DFT results

BaTa2O6 (space group C2/m), W substituting for Ta, 1 in 12
functional: r²SCAN
substitution energy: 3.78 eV

TiNi<sub>4</sub>Cu<sub>3</sub> (space group Fmmm), Ta-on-Ti substitution, 1 of 4 replaced
functional: LDA
remark: doubtful: it includes the strain energy of another functional's geometry
substitution energy: 0.47 eV

ordered ZnSnAs<sub>0.5</sub>Sb<sub>1.5</sub> (space group C2), Te-on-Sb substitution (site 1 of 2), 1 of 12 replaced
functional: SOGGA
remark: doubtful: it includes the strain energy of another functional's geometry
substitution energy: 0.00 eV

In2SeS (space group P3m1), Te substituting for Se (site 2 of 3), 1 in 9
functional: r2SCAN+rVV10
substitution energy: 0.61 eV

HfSn3O8 (space group Cm), Sb substituting for Sn (site 1 of 3), 1 in 9
functional: r²SCAN
remark: doubtful
substitution energy: 2.06 eV

Li2MgGeTe4 (space group I-4), I substituting for Te, 1 in 16
functional: r2SCAN+D3(BJ)-ATM
remark: doubtful: it includes the strain energy of another functional's geometry
substitution energy: -0.25 eV

Ag<sub>2</sub>Cu<sub>3</sub> (space group P4/nmm), Cd-on-Ag substitution (13-fold site), 1 of 16 replaced
functional: r²SCAN
substitution energy: -0.24 eV

Sn2Ge5Se2Te5 (space group Cm), Sb substituting for Se (next to 6 Ge), 1 in 6
functional: PBEsol
remark: doubtful
substitution energy: 0.97 eV

Na2MnTiS4 (space group P2/m), Fe substituting for Mn, 1 in 4
functional: r²SCAN
substitution energy: 1.29 eV

LaZnIn (space group P31m), Cd-on-Zn substitution (next to 3 In and 6 La), 1 of 9 replaced
functional: PET-OMAD-S (machine-learned potential)
substitution energy: 0.16 eV

α-tellurium dioxide, Br-on-O substitution, 1 of 16 replaced
functional: PBEsol
substitution energy: 3.10 eV

PbZr<sub>3</sub>O<sub>7</sub> (space group P2<sub>1</sub>/m), N-on-O substitution (site 6 of 7), 1 of 28 replaced
functional: PBEsol
substitution energy: 5.18 eV

Y3GaO (space group Cmcm), Al substituting for Ga, 1 in 6
functional: PBEsol
substitution energy: 0.61 eV

BaB<sub>2</sub>VO<sub>6</sub> (space group R-3), Zn-on-B substitution, 1 of 8 replaced
functional: PBEsol
substitution energy: 3.28 eV

In3AlAs4 (space group Pm), Cd substituting for Al (site 1 of 2), 1 in 4
functional: r2SCAN+D3(BJ)-ATM
remark: doubtful
substitution energy: 1.29 eV

SrPd<sub>4</sub>Si (space group Pmma), Ba-on-Sr substitution, 1 of 4 replaced
functional: MACE-MPA-0 (machine-learned potential)
substitution energy: 0.43 eV

ordered HfSSe<sub>0.25</sub>Te<sub>0.75</sub> (space group P3m1), Y-on-Hf substitution (next to 3 S and 3 Se), 1 of 12 replaced
functional: r2SCAN+D3(BJ)
substitution energy: -0.63 eV

RaPdO<sub>2</sub> (space group Cmcm), P-on-O substitution, 1 of 16 replaced
functional: mBEEF
remark: doubtful: it includes the strain energy of another functional's geometry
substitution energy: 3.33 eV

Sr<sub>3</sub>Ta<sub>4</sub>O<sub>12</sub> (space group Im-3), Zr-on-Sr substitution, 1 of 6 replaced
functional: r2SCAN+SOC
remark: doubtful: it includes the strain energy of another functional's geometry
substitution energy: 4.50 eV

L12 Pt<sub>3</sub>In, Ge-on-In substitution, 1 of 8 replaced
functional: PBEsol
substitution energy: 0.30 eV

HfZr<sub>2</sub>CN<sub>2</sub> (space group I4/mmm), P-on-C substitution, 1 of 5 replaced
functional: AM05
remark: doubtful: it includes the strain energy of another functional's geometry
substitution energy: 1.25 eV

Y<sub>5</sub>PtSe<sub>4</sub> (space group Fmmm), Te-on-Se substitution (site 1 of 2), 1 of 12 replaced
functional: r²SCAN
substitution energy: 1.32 eV

VPt<sub>4</sub> (space group C2/m), W-on-vanadium substitution, 1 of 6 replaced
functional: r2SCAN+SOC
remark: doubtful: it includes the strain energy of another functional's geometry
substitution energy: 0.68 eV

2H-niobium diselenide, S-on-Se substitution, 1 of 16 replaced
functional: HSE06+D3(BJ)
remark: doubtful: it includes the strain energy of another functional's geometry
substitution energy: -0.68 eV